DFT results

Formula, Method, Remark, Result
"tetragonal Sn(100) deposited on tetragonal ZnSnAs2(110), coincidence cell 3", r²SCAN+rVV10 with HSE06 band edges, this method failed a lab check: a barrier's change between two metals on one substrate, E_c − E_F at the interface 0.254 eV; E_F − E_v at the interface 0.389 eV
orthorhombic Ru5Si3(010) deposited on cubic RbF(100), r²SCAN+rVV10 with HSE06 band edges, this method failed a lab check: a barrier's change between two metals on one substrate, E_c − E_F at the interface 2.23 eV; E_F − E_v at the interface 5.51 eV
TaN(11-20) [P-6m2] deposited on tetragonal AgAlTe2(101), r²SCAN+rVV10 with HSE06 band edges, this method failed a lab check: a barrier's change between two metals on one substrate, E_c − E_F at the interface 1.11 eV; E_F − E_v at the interface 0.856 eV
tetragonal ZrH2(112) deposited on orthorhombic ZrO2(100), r²SCAN+rVV10 with HSE06 band edges, this method failed a lab check: a barrier's change between two metals on one substrate, E_c − E_F at the interface 1.04 eV; E_F − E_v at the interface 4.46 eV
cubic Nb(110) deposited on trigonal HfS2(0001), r²SCAN+rVV10 with HSE06 band edges, this method failed a lab check: a barrier's change between two metals on one substrate, E_c − E_F at the interface 0.233 eV; E_F − E_v at the interface 1.61 eV
orthorhombic TiSi(001) deposited on rhombohedral KDyS2(10-14), r²SCAN+rVV10 with HSE06 band edges, this method failed a lab check: a barrier's change between two metals on one substrate; 4f levels left out, E_c − E_F at the interface 0.869 eV; E_F − E_v at the interface 2.29 eV
ZnTe(110)–NiSi2 interface, r²SCAN with HSE06 band edges, this method failed a lab check: a barrier's change between two contacts on one III–V crystal; this method failed a lab check: a barrier's change between two nitrides or other such compounds on Si or Ge, E_c − E_F at the interface 1.36 eV; E_F − E_v at the interface 0.596 eV
tetragonal WSi2(110) deposited on cubic CaF2(111), r²SCAN+rVV10 with HSE06 band edges, this method failed a lab check: a barrier's change between two metals on one substrate, E_c − E_F at the interface 3.01 eV; E_F − E_v at the interface 6.48 eV
monolayer WSSe (Se side down) in contact with Cu(100), r²SCAN+rVV10 with HSE06 band edges, "this method failed a lab check: a barrier's change between two contacts, against spectra", E_c − E_F at the interface 0.849 eV; E_F − E_v at the interface 1.08 eV
Im-3m Nb(100) on Pnma NaMgF3(101), r²SCAN+rVV10 with HSE06 band edges, this method failed a lab check: a barrier's change between two metals on one substrate, E_c − E_F at the interface 2.33 eV; E_F − E_v at the interface 7.28 eV
I4/m Ti5Te4(100) on F-43m ScNiSb(110), r²SCAN+rVV10 with HSE06 band edges, this method failed a lab check: a barrier's change between two metals on one substrate, E_c − E_F at the interface 0.258 eV; E_F − E_v at the interface 0.102 eV
Fm-3m TaN(100) on R-3m LaCuO2(01-12), r²SCAN+rVV10 with HSE06 band edges, this method failed a lab check: a barrier's change between two metals on one substrate, E_c − E_F at the interface 0.880 eV; E_F − E_v at the interface 2.94 eV
P41212 Ti5Si4(100) on R3m InSe(0001), r²SCAN+rVV10 with HSE06 band edges, this method failed a lab check: a barrier's change between two metals on one substrate, E_c − E_F at the interface 0.638 eV; E_F − E_v at the interface 0.486 eV
HfSiO4(101) (zircon structure) with a Mo(110) overlayer, r²SCAN+rVV10 with HSE06 band edges, -, E_c − E_F at the interface 2.86 eV
P63/mmc Zr(0001) on R-3m Ba3V2O8(0001), r²SCAN+rVV10 with HSE06 band edges, this method failed a lab check: a barrier's change between two metals on one substrate, E_c − E_F at the interface 0.484 eV; E_F − E_v at the interface 4.86 eV
LiYF4(112) (scheelite structure) with a Mo(110) overlayer, r²SCAN+rVV10 with HSE06 band edges, -, E_c − E_F at the interface 3.84 eV
I41/amd Sn(110) on P21/c SrBiO3(10-1), r²SCAN+rVV10 with HSE06 band edges, this method failed a lab check: a barrier's change between two metals on one substrate, E_c − E_F at the interface 0.202 eV; E_F − E_v at the interface 0.888 eV
CaCO3(10−14) (calcite structure) with an Ag(111) overlayer, r²SCAN+rVV10 with HSE06 band edges, -, E_c − E_F at the interface 3.66 eV
cubic LaPd3(110) deposited on tetragonal LiOH(001), r²SCAN+rVV10 with HSE06 band edges, this method failed a lab check: a barrier's change between two metals on one substrate, E_c − E_F at the interface 1.04 eV; E_F − E_v at the interface 5.15 eV
trigonal Ta2C(0001) deposited on monoclinic CaGa4O7(100), r²SCAN+rVV10 with HSE06 band edges, this method failed a lab check: a barrier's change between two metals on one substrate, E_c − E_F at the interface 0.566 eV; E_F − E_v at the interface 3.92 eV
tetragonal Zr2Ni(110) deposited on hexagonal MoSe2(0001), r²SCAN+rVV10 with HSE06 band edges, this method failed a lab check: a barrier's change between two metals on one substrate, E_c − E_F at the interface 0.473 eV; E_F − E_v at the interface 0.929 eV
monolayer Sb2Te3 in contact with Sb(0001), r²SCAN+rVV10 with HSE06 band edges, "this method failed a lab check: a barrier's change between two contacts, against spectra", E_c − E_F at the interface -0.240 eV; E_F − E_v at the interface 0.974 eV
La2SiO5(−101) (X1 oxyorthosilicate structure) with a Ru(0001) overlayer, r²SCAN+rVV10 with HSE06 band edges, -, E_c − E_F at the interface 2.80 eV
orthorhombic BaAg2(112) deposited on SiC(110) [F-43m], r²SCAN+rVV10 with HSE06 band edges, this method failed a lab check: a barrier's change between two metals on one substrate, E_c − E_F at the interface 0.515 eV; E_F − E_v at the interface 1.71 eV